Simulation summary

monoclinic BiO6SbW (C2)
functional: r2SCAN
remark: signs depend on the cell's orientation
piezoelectric coefficient e14: 0.44 C/m²
piezoelectric coefficient e16: -0.87 C/m²
piezoelectric coefficient e21: -0.76 C/m²
piezoelectric coefficient e22: -3.77 C/m²
piezoelectric coefficient e23: -2.20 C/m²
piezoelectric coefficient e25: -0.13 C/m²

tetragonal GeNiO6Ta (P4_2nm)
functional: r²SCAN+U and HSE06
remark: signs depend on the cell's orientation
piezoelectric coefficient e15: 0.49 C/m²
piezoelectric coefficient e31: 0.19 C/m²
piezoelectric coefficient e33: 0.13 C/m²

triclinic AsNiO3 (P1)
functional: r²SCAN+U and HSE06
remark: signs depend on the cell's orientation
piezoelectric coefficient e21: 0.09 C/m²
piezoelectric coefficient e22: 0.02 C/m²
piezoelectric coefficient e23: -0.42 C/m²
piezoelectric coefficient e24: -0.50 C/m²
piezoelectric coefficient e25: 0.32 C/m²
piezoelectric coefficient e26: 0.37 C/m²

monoclinic Cu2SSe3SiZn (Cm)
functional: r2SCAN
remark: signs depend on the cell's orientation
piezoelectric coefficient e11: -0.01 C/m²
piezoelectric coefficient e12: 0.03 C/m²
piezoelectric coefficient e13: 0.02 C/m²
piezoelectric coefficient e15: -0.02 C/m²
piezoelectric coefficient e24: 0.05 C/m²
piezoelectric coefficient e26: 0.01 C/m²